[DFT-PBEsol] amorphous SiO₂ with 4.1 OH/nm², band of the antisymmetric Si-H stretch of SiH3 bonded to O (one mode per cell) at the reacting site before the step O-H* + O-SiH3* → (O)2SiH2* + H2 (earlier: SiH3(NiPr2) binds at O-H and loses NiPr2 as HNiPr2), 1.5 nm² cell (remark: one small patch, and a learned potential made the glass): mean internuclear distance r of the bonds taking part in the stretch = 1.492 Å
[rev-vdW-DF2] otherwise H-terminated Si(110), band of the Si-H stretch of SiH bonded to three Si (4 modes per cell) at the reacting site after the step SiHCl3(g) → SiCl3* + H* (at two bonded surface atoms (bare Si and bare Si)), 1.3 nm² cell (remark: the product may have lower forms): mean internuclear distance r of the bonds taking part in the stretch = 1.503 Å